crystal & space group & case & method & remark & result \\
\hline
La2PuB6C3 & R-3m & - & HSE06 hybrid DFT & not the ground state & calculated bandgap energy 0.0 eV \\
cobalt gallium germanide CoGaGe & - & (110)-oriented slab, slab thickness of about 10 Å, indexed in the ordered cell, Co atoms nearest the surface replaced with Fe & r2SCAN meta-GGA & doubtful & E_vac − EF 4.6 eV \\
rhombohedral yttrium scandium antimonide YScSb2 & R-3m & Ba replacing Y (Ba_Y), 1 of 7 replaced & r2SCAN meta-GGA & - & electronic density of states near the Fermi level (within about 0.4 eV) 0.173 states/eV per atom \\
tetragonal intermetallic IrCuAl6 & P4/mmm & neutral Al on the Ir site (Al_Ir), vs. pure elements, 32 atoms/cell & DFT (PBEsol) & - & formation energy E_f 1.6 eV \\
monoclinic potassium scandium hydride K3ScH6 & C2/m & - & HSE06 hybrid DFT & - & E_form -0.3 eV per atom \\
tetragonal yttrium palladium arsenide YPdAs & P4/nmm & neutral N at an interstitial site (N_i), vs. pure elements, 24 atoms/cell & r2SCAN+SOC & doubtful: it includes the strain energy of another functional's geometry & formation energy E_f 0.8 eV \\
monoclinic CdSbO2Cl & P21/m & - & MACE-MPA-0 (machine-learned potential) & - & bulk modulus 56 GPa \\
orthorhombic intermetallic Sr2Ga3 & Cmcm & (001) facet, 4.3 Å thick layer & r2SCAN meta-GGA & - & E_vac − EF 2.6 eV \\
trigonal TiMoSiC3 & P3m1 & - & DFT (PBEsol) & - & electronic density of states near the Fermi level (within about 0.4 eV) 0.235 states/eV per atom \\
Sc2Pt4AlSi & Amm2 & (010) surface, 7.1 Å film & HSE06 hybrid DFT & - & electronic density of states near the Fermi level (within about 0.2 eV) 0.325 states/eV per atom \\
hexagonal intermetallic CaZnSn & P63mc & (10-10) facet, 4.0 Å thick layer & DFT (PBEsol) & - & E_surf 1.0 J/m² \\
Hg3Zn2Te5 & Cm & Cl substituting for Te (site 4 of 5), 1 in 15 & DFT-LDA & doubtful: it includes the strain energy of another functional's geometry & substitutional energy 0.4 eV \\
rhombohedral Al5P3AsSb & R3m & (11-20) facet, 6.0 Å thick layer & HSE06 hybrid DFT & - & E_vac − E_VBM 5.5 eV \\
Ca4Ag4Te4ICl3 & Cm & - & rev-vdW-DF2 & - & E_form -1.3 eV per atom \\
L12 Fe3Pt & - & In replacing Fe (In_Fe), 1 of 24 replaced & SevenNet-0 (machine-learned potential) & - & substitutional energy 0.8 eV \\
orthorhombic Bi4S3Se3 & Pmc21 & (110) facet, 7.8 Å thick layer & DFT (PBEsol) & - & E_surf 0.4 J/m² \\